Computed values

Formula	Symmetry	Functional	Formation enthalpy [eV/atom]
Zr3Mo3C4	C2	optPBE-vdW	-0.44